Computed values

| compound | space group | system | method | remark | result |
|---|---|---|---|---|---|
| LaNiAsO | P4/nmm, No. 129 | r2SCAN-optimized geometry | LAK | - | ρ₀λ product along a (constant mean free path approximation) 11.7 ×10⁻¹⁶ Ω m²; (ρ₀λ)_c, constant mean free path 2000 ×10⁻¹⁶ Ω m²; ratio λ/⟨σ⟩ of mean free path to direction-averaged conductivity (constant λ) 17.5 ×10⁻¹⁶ Ω m² |
| antifluorite diiridium phosphide | - | - | TASK | not checked against measurements; the lattice has imaginary phonons at 295 K in one or more functionals | product of bulk resistivity and electron mean free path, ρ₀λ, for constant mean free path 9.16 ×10⁻¹⁶ Ω m² |
| LiRh3 | Imm2, No. 44 | DFT-r2SCAN optimised structure, a_0 < c_0 < b_0 | DFT-HSE06 | - | ρ₀λ product along a (constant mean free path approximation) 4.64 ×10⁻¹⁶ Ω m²; resistivity–mean free path product for transport along b, constant-λ approximation 11.7 ×10⁻¹⁶ Ω m²; (ρ₀λ)_c, constant mean free path 6.59 ×10⁻¹⁶ Ω m²; ratio λ/⟨σ⟩ of mean free path to direction-averaged conductivity (constant λ) 6.63 ×10⁻¹⁶ Ω m² |
| Pt3Sb2 | Ibam, No. 72 | after r2SCAN structural relaxation, unit cell with c < a < b | r2SCAN + SOC | - | ρ₀λ product along a (constant mean free path approximation) 28.6 ×10⁻¹⁶ Ω m²; resistivity–mean free path product for transport along b, constant-λ approximation 22.8 ×10⁻¹⁶ Ω m²; (ρ₀λ)_c, constant mean free path 24.6 ×10⁻¹⁶ Ω m²; ratio λ/⟨σ⟩ of mean free path to direction-averaged conductivity (constant λ) 25.1 ×10⁻¹⁶ Ω m² |
| Ta3Be2 | P4/mbm, No. 127 | r2SCAN-optimized geometry | DFT-PBEsol | - | ρ₀λ product along a (constant mean free path approximation) 11.4 ×10⁻¹⁶ Ω m²; (ρ₀λ)_c, constant mean free path 6.99 ×10⁻¹⁶ Ω m²; ratio λ/⟨σ⟩ of mean free path to direction-averaged conductivity (constant λ) 9.40 ×10⁻¹⁶ Ω m² |
| B2 PdAl | Pm-3m, No. 221 | r2SCAN-optimized geometry | DFT-HSE06 | - | product of bulk resistivity and electron mean free path, ρ₀λ, for constant mean free path 8.10 ×10⁻¹⁶ Ω m² |
| HfCuGa | P63/mmc, No. 194 | r2SCAN-optimized geometry | r2SCAN + SOC | the lattice has imaginary phonons at 295 K in one or more functionals | ρ₀λ product along a (constant mean free path approximation) 11.7 ×10⁻¹⁶ Ω m²; (ρ₀λ)_c, constant mean free path 9.23 ×10⁻¹⁶ Ω m²; ratio λ/⟨σ⟩ of mean free path to direction-averaged conductivity (constant λ) 10.7 ×10⁻¹⁶ Ω m² |
| Hg2Cd | I4/mmm | r2SCAN structure | DFT-PBEsol | the lattice has imaginary phonons at 295 K in one or more functionals | ρ₀λ product along a (constant mean free path approximation) 12.5 ×10⁻¹⁶ Ω m²; (ρ₀λ)_c, constant mean free path 9.20 ×10⁻¹⁶ Ω m²; ratio λ/⟨σ⟩ of mean free path to direction-averaged conductivity (constant λ) 11.2 ×10⁻¹⁶ Ω m² |
| calcium nickel nitride | P42/mmc, No. 131 | r2SCAN-optimized geometry | DFT-HSE06 | - | ρ₀λ product along a (constant mean free path approximation) 9.24 ×10⁻¹⁶ Ω m²; (ρ₀λ)_c, constant mean free path 544 ×10⁻¹⁶ Ω m²; ratio λ/⟨σ⟩ of mean free path to direction-averaged conductivity (constant λ) 13.7 ×10⁻¹⁶ Ω m² |
| NbPS | Immm | r2SCAN structure, axes a < b < c | DFT-PBEsol | - | ρ₀λ product along a (constant mean free path approximation) 17.9 ×10⁻¹⁶ Ω m²; resistivity–mean free path product for transport along b, constant-λ approximation 15.2 ×10⁻¹⁶ Ω m²; (ρ₀λ)_c, constant mean free path 38.4 ×10⁻¹⁶ Ω m²; ratio λ/⟨σ⟩ of mean free path to direction-averaged conductivity (constant λ) 20.3 ×10⁻¹⁶ Ω m² |
| HfCuGe2 | P4/nmm, No. 129 | r2SCAN-optimized geometry | DFT-PBEsol | - | ρ₀λ product along a (constant mean free path approximation) 12.1 ×10⁻¹⁶ Ω m²; (ρ₀λ)_c, constant mean free path 20.4 ×10⁻¹⁶ Ω m²; ratio λ/⟨σ⟩ of mean free path to direction-averaged conductivity (constant λ) 14.0 ×10⁻¹⁶ Ω m² |
| CaAu2 | Imma, No. 74 | r²SCAN geometry, a < b < c setting | DFT-HSE06 | - | ρ₀λ product along a (constant mean free path approximation) 12.3 ×10⁻¹⁶ Ω m²; resistivity–mean free path product for transport along b, constant-λ approximation 20.7 ×10⁻¹⁶ Ω m²; (ρ₀λ)_c, constant mean free path 14.8 ×10⁻¹⁶ Ω m²; ratio λ/⟨σ⟩ of mean free path to direction-averaged conductivity (constant λ) 15.2 ×10⁻¹⁶ Ω m² |
| Ti2ReB2 | P4/mbm, No. 127 | r2SCAN-optimized geometry | DFT-r2SCAN | - | ρ₀λ product along a (constant mean free path approximation) 29.2 ×10⁻¹⁶ Ω m²; (ρ₀λ)_c, constant mean free path 10.6 ×10⁻¹⁶ Ω m²; ratio λ/⟨σ⟩ of mean free path to direction-averaged conductivity (constant λ) 18.4 ×10⁻¹⁶ Ω m² |
| TiRhSi | Pnma, No. 62 | geometry optimized at the r²SCAN level, axis convention b < a < c | r2SCAN + SOC | - | ρ₀λ product along a (constant mean free path approximation) 21.8 ×10⁻¹⁶ Ω m²; resistivity–mean free path product for transport along b, constant-λ approximation 14.8 ×10⁻¹⁶ Ω m²; (ρ₀λ)_c, constant mean free path 13.2 ×10⁻¹⁶ Ω m²; ratio λ/⟨σ⟩ of mean free path to direction-averaged conductivity (constant λ) 15.9 ×10⁻¹⁶ Ω m² |
| divanadium hydride | I41/amd, No. 141 | r2SCAN-optimized geometry | DFT-PBEsol | - | ρ₀λ product along a (constant mean free path approximation) 6.63 ×10⁻¹⁶ Ω m²; (ρ₀λ)_c, constant mean free path 10.8 ×10⁻¹⁶ Ω m²; ratio λ/⟨σ⟩ of mean free path to direction-averaged conductivity (constant λ) 7.61 ×10⁻¹⁶ Ω m² |
| CaPt5 | P6/mmm, No. 191 | r2SCAN-optimized geometry | DFT-r2SCAN | - | ρ₀λ product along a (constant mean free path approximation) 14.4 ×10⁻¹⁶ Ω m²; (ρ₀λ)_c, constant mean free path 8.52 ×10⁻¹⁶ Ω m²; ratio λ/⟨σ⟩ of mean free path to direction-averaged conductivity (constant λ) 11.7 ×10⁻¹⁶ Ω m² |
| thallium monotelluride | I4/mcm, No. 140 | r2SCAN-optimized geometry | DFT-r2SCAN | without dispersion, so weakly bound layers or chains may lie too far apart | ρ₀λ product along a (constant mean free path approximation) 128 ×10⁻¹⁶ Ω m²; (ρ₀λ)_c, constant mean free path 25.6 ×10⁻¹⁶ Ω m²; ratio λ/⟨σ⟩ of mean free path to direction-averaged conductivity (constant λ) 54.9 ×10⁻¹⁶ Ω m² |
| BaAl2Si2 | Cmcm, No. 63 | DFT-r2SCAN optimised structure, a_0 < c_0 < b_0 | DFT-r2SCAN | - | ρ₀λ product along a (constant mean free path approximation) 44.8 ×10⁻¹⁶ Ω m²; resistivity–mean free path product for transport along b, constant-λ approximation 54.8 ×10⁻¹⁶ Ω m²; (ρ₀λ)_c, constant mean free path 77.0 ×10⁻¹⁶ Ω m²; ratio λ/⟨σ⟩ of mean free path to direction-averaged conductivity (constant λ) 56.0 ×10⁻¹⁶ Ω m² |
| La2Pd2Pb | P4/mbm, No. 127 | r2SCAN-optimized geometry | DFT-HSE06 | - | ρ₀λ product along a (constant mean free path approximation) 22.9 ×10⁻¹⁶ Ω m²; (ρ₀λ)_c, constant mean free path 17.6 ×10⁻¹⁶ Ω m²; ratio λ/⟨σ⟩ of mean free path to direction-averaged conductivity (constant λ) 20.8 ×10⁻¹⁶ Ω m² |
| HfRh3 | Pm-3m, No. 221 | r2SCAN-optimized geometry | DFT-HSE06 | - | product of bulk resistivity and electron mean free path, ρ₀λ, for constant mean free path 8.06 ×10⁻¹⁶ Ω m² |
| MgCuSn | F-43m | r2SCAN structure | LAK | - | product of bulk resistivity and electron mean free path, ρ₀λ, for constant mean free path 10.7 ×10⁻¹⁶ Ω m² |
| B19 MoRh | Pmma | r2SCAN structure, axes b < a < c | LAK | the lattice has imaginary phonons at 295 K in one or more functionals | ρ₀λ product along a (constant mean free path approximation) 6.79 ×10⁻¹⁶ Ω m²; resistivity–mean free path product for transport along b, constant-λ approximation 5.21 ×10⁻¹⁶ Ω m²; (ρ₀λ)_c, constant mean free path 7.18 ×10⁻¹⁶ Ω m²; ratio λ/⟨σ⟩ of mean free path to direction-averaged conductivity (constant λ) 6.27 ×10⁻¹⁶ Ω m² |
| LuIr3B2 | P6/mmm, No. 191 | - | r2SCAN + SOC | not checked against measurements; the lattice has imaginary phonons at 295 K in one or more functionals | ρ₀λ product along a (constant mean free path approximation) 26.9 ×10⁻¹⁶ Ω m²; (ρ₀λ)_c, constant mean free path 9.38 ×10⁻¹⁶ Ω m²; orientation-averaged ρ₀λ figure of merit in the constant-mean-free-path approximation 16.6 ×10⁻¹⁶ Ω m² |
| Ba3Sn5 | Cmcm, No. 63 | geometry optimized at the r²SCAN level, axis convention b < a < c | r2SCAN + SOC | - | ρ₀λ product along a (constant mean free path approximation) 51.0 ×10⁻¹⁶ Ω m²; resistivity–mean free path product for transport along b, constant-λ approximation 38.9 ×10⁻¹⁶ Ω m²; (ρ₀λ)_c, constant mean free path 39.4 ×10⁻¹⁶ Ω m²; ratio λ/⟨σ⟩ of mean free path to direction-averaged conductivity (constant λ) 42.4 ×10⁻¹⁶ Ω m² |
| LuNiC2 | Amm2 | - | r2SCAN + SOC | not checked against measurements; the lattice has imaginary phonons at 295 K in one or more functionals | ρ₀λ product along a (constant mean free path approximation) 9.93 ×10⁻¹⁶ Ω m²; resistivity–mean free path product for transport along b, constant-λ approximation 36.9 ×10⁻¹⁶ Ω m²; (ρ₀λ)_c, constant mean free path 67.9 ×10⁻¹⁶ Ω m²; orientation-averaged ρ₀λ figure of merit in the constant-mean-free-path approximation 21.1 ×10⁻¹⁶ Ω m² |
| LaOs4B4 | P42/n, No. 86 | r2SCAN-optimized geometry | DFT-HSE06 | - | ρ₀λ product along a (constant mean free path approximation) 22.5 ×10⁻¹⁶ Ω m²; (ρ₀λ)_c, constant mean free path 17.9 ×10⁻¹⁶ Ω m²; ratio λ/⟨σ⟩ of mean free path to direction-averaged conductivity (constant λ) 20.7 ×10⁻¹⁶ Ω m² |
| HfRhSn | P-62m | r2SCAN structure | DFT-r2SCAN | - | ρ₀λ product along a (constant mean free path approximation) 329 ×10⁻¹⁶ Ω m²; (ρ₀λ)_c, constant mean free path 10.4 ×10⁻¹⁶ Ω m²; ratio λ/⟨σ⟩ of mean free path to direction-averaged conductivity (constant λ) 29.3 ×10⁻¹⁶ Ω m² |
| ZrNiP2 | P4/nmm, No. 129 | r2SCAN-optimized geometry | LAK | - | ρ₀λ product along a (constant mean free path approximation) 15.3 ×10⁻¹⁶ Ω m²; (ρ₀λ)_c, constant mean free path 57.9 ×10⁻¹⁶ Ω m²; ratio λ/⟨σ⟩ of mean free path to direction-averaged conductivity (constant λ) 20.3 ×10⁻¹⁶ Ω m² |
| BaPd2P4 | I4/mmm, No. 139 | r2SCAN-optimized geometry | r2SCAN + SOC | - | ρ₀λ product along a (constant mean free path approximation) 28.5 ×10⁻¹⁶ Ω m²; (ρ₀λ)_c, constant mean free path 38.5 ×10⁻¹⁶ Ω m²; ratio λ/⟨σ⟩ of mean free path to direction-averaged conductivity (constant λ) 31.2 ×10⁻¹⁶ Ω m² |
| ZrCuSiP | P4/nmm, No. 129 | r2SCAN-optimized geometry | LAK | - | ρ₀λ product along a (constant mean free path approximation) 26.0 ×10⁻¹⁶ Ω m²; (ρ₀λ)_c, constant mean free path 60.3 ×10⁻¹⁶ Ω m²; ratio λ/⟨σ⟩ of mean free path to direction-averaged conductivity (constant λ) 32.1 ×10⁻¹⁶ Ω m² |
| LaRu3B2 | P6/mmm, No. 191 | r2SCAN-optimized geometry | r2SCAN + SOC | - | ρ₀λ product along a (constant mean free path approximation) 12.2 ×10⁻¹⁶ Ω m²; (ρ₀λ)_c, constant mean free path 9.16 ×10⁻¹⁶ Ω m²; ratio λ/⟨σ⟩ of mean free path to direction-averaged conductivity (constant λ) 11.0 ×10⁻¹⁶ Ω m² |
| Y3Cu4Sn4 | Immm, No. 71 | r²SCAN geometry, a < b < c setting | r2SCAN + SOC | - | ρ₀λ product along a (constant mean free path approximation) 24.3 ×10⁻¹⁶ Ω m²; resistivity–mean free path product for transport along b, constant-λ approximation 35.8 ×10⁻¹⁶ Ω m²; (ρ₀λ)_c, constant mean free path 50.5 ×10⁻¹⁶ Ω m²; ratio λ/⟨σ⟩ of mean free path to direction-averaged conductivity (constant λ) 33.8 ×10⁻¹⁶ Ω m² |